Calculated properties

1. Ir2CoAl4 [R-3m]: DFT-r2SCAN (remark: without LO-TO splitting) highest zone-center phonon frequency 370 cm⁻¹